{"compound": "Y2Mg3Ga2", "space_group": "C2/m, No. 12", "method": "r²SCAN", "energy of formation [eV per atom]": -0.41}
{"compound": "KNa4SnSb3", "space_group": "P21/c, No. 14", "method": "r2SCAN+rVV10", "hole mass (along b) [m_e]": 0.35, "hole mass (at 17° from a) [m_e]": 1.3, "hole mass (at 17° from the normal to the ab plane) [m_e]": 2.5}
{"compound": "ScCuZn2", "space_group": "F-43m, No. 216", "method": "r²SCAN", "mean Bader charge (Sc) [e]": 1.47, "mean Bader charge (Cu) [e]": -0.72, "mean Bader charge (Zn) [e]": -0.38}
{"compound": "YSc2Ni", "space_group": "Pnma, No. 62", "method": "r²SCAN", "net moment [μB per atom]": 0.20}